N12 gives substitutional iridium on the cobalt site in NbRuCo<sub>4</sub> in F-43m (substituted fraction x = 1/16) a density of states within about 0.4 eV of the Fermi energy of 1.482 states/eV per atom, a near-E<sub>F</sub> spin polarization of -39.05 %, a net spin magnetization integrated over the cell of 21.58 Bohr magnetons and a highest spin magnetic moment among all atomic sites of 1.353 Bohr magnetons.
PBEsol+SOC predicts that ScMnRh<sub>2</sub>(110) in Fm-3m (thickness t = 4.4 Å) has a magnetization M of 0.97 μB per atom.